{"formula": "Ag5PdAl9", "sg": "R3", "xc": "r2SCAN+SOC", "remark": "doubtful: it includes the strain energy of another functional's geometry", "energy of mixing from Ag2Al3 and Pd2Al3 in the P-3m1 structure [meV/atom]": -13.07}
{"formula": "Ge1 S2 Sc3", "sg": "P3̄m1", "xc": "GGA-PBEsol", "elastic constant C33 [GPa]": 148.0, "elastic constant C44 [GPa]": 79.07, "Poisson's ratio (Hill average)": 0.261}
{"formula": "SrLaO", "sg": "P-1", "case": "neutral La vacancy (site 1 of 2), 36-atom cell, from the pure elements", "xc": "PET-OMAD-S (machine-learned potential)", "remark": "doubtful: it relaxed to a cell whose proportions differ from the given one's by over 8%", "defect formation energy [eV]": 2.93}
{"formula": "Cd1 Mg2 O3", "sg": "C2/c", "xc": "ωB97X", "volume [Å³ per atom]": 10.9}
{"formula": "Al1 O6 Sc3", "sg": "C2/m", "case": "Zr_Sc defect (5-fold site), 1 in 12", "xc": "r2SCAN+D3(BJ)-ATM", "remark": "doubtful: it includes the strain energy of another functional's geometry", "substitution energy [eV]": 1.86}
{"formula": "γ-magnesium orthogermanate", "case": "B_Ge defect, 1 in 8", "xc": "PBEsol+D3(BJ)", "net spin moment of the cell [μB]": 1, "largest spin moment on one atom [μB]": 0.160}
{"formula": "Pt5 W1", "sg": "Cmmm", "case": "(010) slab, 17.6 Å film", "xc": "HSE12s", "remark": "doubtful: it includes the strain energy of another functional's geometry", "surface energy [J/m²]": 1.74}
{"formula": "Bi1 Ir1 Se1", "sg": "P2₁/c", "case": "(010) slab, 9.5 Å film", "xc": "LDA", "density of states within about 0.2 eV of the Fermi level [states/eV per atom]": 0.666}
{"formula": "UFeSi", "sg": "Pnma", "case": "(010) surface, 7.7 Å film", "xc": "LDA", "remark": "doubtful: it includes the strain energy of another functional's geometry", "surface energy [J/m²]": 1.99}
{"formula": "La5Pb3Sb", "sg": "P63/mcm", "case": "neutral La vacancy (7-fold site), 36-atom cell", "xc": "HSE", "density of states within about 0.4 eV of the Fermi level [states/eV per atom]": 0.525}
{"formula": "C5 Ge1 Si6", "sg": "Pm", "case": "P_C defect (site 5 of 5), 20% P", "xc": "LDA", "density of states within about 0.4 eV of the Fermi level [states/eV per atom]": 0.139}
{"formula": "Ge1 N2 Sc3", "sg": "P6₃/mmc", "case": "As_N defect, 1 in 12", "xc": "GGA-PBEsol", "substitution energy [eV]": 3.57}